Calculated properties

crystal, space group, case, theory, remark, result
Ge4SSe3, No. 6, -1% uniaxial strain along [100], rev-vdW-DF2, -, E_strain 0.123 meV/atom; axial stress under uniaxial loading (tensile positive) -0.186 GPa
PbGe5, No. 4, +2% biaxial strain in the (001) plane, GGA-PBE, doubtful, E_strain 5.269 meV/atom
InAlPSb, No. 25, "+1.5% biaxial strain in the (010) plane, other dimensions held", GGA-PBE, -, E_strain 4.371 meV/atom; average in-plane stress (σxx + σyy)/2 (tensile > 0) 1.842 GPa
CaSrO4, No. 97, +1.5% uniaxial strain along [001], vdW-DF2, -, E_strain 2.029 meV/atom; axial stress under uniaxial loading (tensile positive) 3.158 GPa